Computed values

diamond-cubic Ge in Fd-3m, S on Ge's site, charge +2; r²SCAN; diagonal element of the isotropic on-site force-constant matrix of S: 5.0 eV/Å²